formula & symmetry & system & theory & remark & result & experiment \\
\hline
SnS (tin(II) sulfide) & Fm-3m, #225 & at the lattice parameters of GeS & r2SCAN & - & K0 131 GPa & unstrained SnS (alpha): bulk modulus = 36.6 GPa \\
WSn2 & P6222, #180 & - & r2SCAN & without LO-TO splitting & top zone-centre optical mode 214 cm⁻¹ & - \\